DFT results

1. hcp calcium metal: RPBE + Boltzmann transport electrical resistivity due to phonon scattering at 295 K, current along a 8.50 μΩ-cm, ρ_ph along the c axis at 295 K 6.56 μΩ-cm, direction-averaged phonon-limited resistivity at 295 K 7.74 μΩ-cm
2. reaction SiN(C(CH3)(NCH(CH3)2))(CH(CH3)2)* → iPr-amd* + Si* on Ni/Si-terminated NiSi(111), iPr-amd: N,N'-diisopropylacetamidinate: rev-vdW-DF2 (remark: this method missed its lab check; the barrier may be too low, as DFT didn't follow the whole path) activation energy from the adsorbed reactant 0.88 eV
3. α-quartz SiO2 in P3221, interstitial Na, net spin 0 μB at charge +1 and 1 μB at charge 0: r²SCAN (remark: one charge is never the lowest (negative U); one vibration describes it poorly; from an extrapolated curve; such barriers missed their lab check, and real ones can be far lower) electron capture barrier E_b (classical, CCD, initial charge state q = +1) 0.77 eV, Marcus activation energy for electron capture by the defect in charge state +1 0.71 eV, Marcus activation energy for hole capture by the defect in charge state 0 0.78 eV
4. Cu-decorated Σ9 (221)[1-10] symmetric tilt grain boundary in fcc Rh, 1.15 solute atoms/nm²: r²SCAN (remark: this method missed its lab check) min. E_seg, E(most stable segregation site) − E(most stable site in bulk Rh) -0.13 eV
5. free-standing Hf0.5Zr0.5O2 slab (parent phase: non-polar orthorhombic Pbcn, orientation: (001), cation layers: 8), indexing cell: 5.0 × 5.7 × 5.2 Å, cation order: alternating Hf/Zr planes, adsorbates: none: r2SCAN+rVV10 (remark: not checked against measurements) surface energy per unit area (mean of both faces) 1.94 J m⁻², energy above the bulk monoclinic (P21/c) polymorph 558.0 meV per cation, relative energy of the parent bulk polymorph, referenced to bulk monoclinic P21/c 131.8 meV per cation, magnitude of the vacuum potential step across the slab 0.00 eV
6. hydroxylated (-111)-oriented monoclinic ZrO2 surface with 4.5 × 10¹⁴ bridging OH/cm², band of the bend of OH bonded to two Zr (the lower in wavenumber of 2 such; 2 modes per cell) at the reacting site before the step O-H* + HfCl4 → O-HfCl3* + HCl, lateral cell size 1.3 nm²: r2SCAN+rVV10 (remark: not checked against measurements) IR intensity per cell from the dynamic dipole normal to the surface 79 km/mol
7. InAl7N8 in Cm, Bi on In's site, an ordered alloy: r2SCAN with HSE06 band edges zero-phonon line (ZPL) for electron capture at q = +2 2.64 eV, relaxation energy for electron capture in charge state +2 0.63 eV, ⟨ħω⟩ (e⁻ capture, initial q = +2) 85 meV, Huang–Rhys factor (lower bound) for electron capture in the +2 charge state 7.4, classical barrier height E_b for radiationless electron capture at defect charge +2 1.61 eV, FWHM at 300 K of the luminescence from electron capture by a centre of charge +2 0.57 eV
8. amorphous Ga-Zn mixed oxide with a molar Ga-to-Zn ratio of 1:2, Zn atom (neighbours O at 1.87, 1.87, 1.99 and 2.38 Å; nearest metal Zn at 2.75 Å; 4.68 Å from the defect) at an O vacancy (charge +1; the missing O was bonded to 1 Ga and 2 Zn; nearest metals Ga at 1.9 Å, Zn at 2.2 Å, Zn at 2.3 Å, Zn at 3.3 Å and Zn at 3.4 Å): r²SCAN (remark: not checked against measurements; a learned potential made the glass; the isotropic part lacks core polarization; this form is never the stable one in HSE06) ⁶⁷Zn isotropic hf coupling 30.9 MHz, smallest-magnitude principal value of the ⁶⁷Zn hyperfine tensor 29.9 MHz, ⁶⁷Zn hyperfine coupling A_yy (intermediate-magnitude principal value) 30.4 MHz, principal ⁶⁷Zn HFCC (largest in magnitude) 32.3 MHz
9. wurtzite AlN containing 33.3 at.% lutetium relative to total cations, (0001)-oriented film at 0% biaxial strain, single Al32Lu16N48 special quasirandom structure: r²SCAN (remark: the same calculation in HSE06 missed its lab check) computed bandgap (counting any defect levels) 3.56 eV
10. Al/F co-substituted anatase TiO2 with 2 Al on the Ti sublattice and 2 F on the O sublattice per 8 f.u., stress-free P2221 structure, lowest-energy arrangement identified: r2SCAN+rVV10 (remark: not checked against measurements) mean bond distance around Ti 1.933 Å, effective co-ordination number of titanium 5.7, mean bond distance around Al 1.868 Å, effective co-ordination number of aluminum 5.8
11. beta-Ga2O3 in C2/m, Sn on Ga's site next to a vacancy of Ga, charge -2, on the Ga site with 4 O at 1.84 to 1.87 Å, atom: Sn with 6 O at 2.01 to 2.06 Å, part of the defect: PBEsol ΔSCF on r2SCAN geometries (remark: such values missed their lab check, which had only other elements) Sn 3d core-level binding energy shift relative to substitutional Sn on the Ga site in charge state +1 -1.63 eV
12. initially bare bixbyite In2O3(111), after replacing 1.7 O per nm² by S, lateral cell area of 1.78 nm²: r2SCAN+rVV10 (remark: from a provisional projection) ⟨ICOHP⟩ of intact In–O back bonds, before modification, surface In sites taking up 1 added S -3.54 eV, avg. ICOHP (In–O back bonds, intact), after modification, surface In bound to 1 added S -3.56 eV